Mg3Sn2O7 (space group Cmc21), (110) surface, ending in O over Sn, from the bulk band edges by hybrid DFT (HSE06) -> ionization potential 8.1 eV
cubic Zn3Zr3N (space group Fd-3m), isolated Cu impurity by DFT (r2SCAN) (remark: it replaces Zn; with a chemical potential of -0.44 eV for the replaced atom) -> heat of solution from its element -0.16 eV
o-HfO2 (space group Pca21), aluminum at the hafnium position neighboring tantalum at the hafnium position (Al_Hf–Ta_Hf) by PBE0 (remark: some electrons of Al_Hf–Ta_Hf(-6) may be the host's own; Al_Hf–Ta_Hf(-6) may not be converged; some electrons of Al_Hf–Ta_Hf(-8) may be the host's own; Al_Hf–Ta_Hf(-8) may not be converged) -> transition level above valence band (-6/-8) 6.34 eV
CaNiAl9 (space group P63/mmc), (10-10) surface, ending in half a plane of Ca over Al by DFT (r2SCAN) -> surface energy 1.0 J/m²
tetragonal SnIn2ZnSb4 (space group I-42m), (001) face, a half-occupied layer of Sb termination above ZnSn, from the bulk band edges by r²SCAN+rVV10 -> electron affinity 4.7 eV
tetragonal InNi2Zr2Sb (space group I-42d), (101) face, a half-occupied layer of Ni termination above ZrSb by DFT (r2SCAN) -> filled surface states above valence top 0.32 eV, tensile surface stress averaged over directions 0.8 N/m
AgHgPS4 (space group Pc), (10-1) surface, ending in S over AgHgP, from the bulk band edges by hybrid DFT (HSE06) -> electron affinity 4.4 eV
cubic Tc7U4Ge6 (space group Im-3m), (100) face, U4Tc2 termination above Ge and, on the other side, Ge termination above Tc5Ge4 by DFT (r2SCAN) -> mean surface energy 2.16 J/m², mean tensile surface stress averaged over directions 2.4 N/m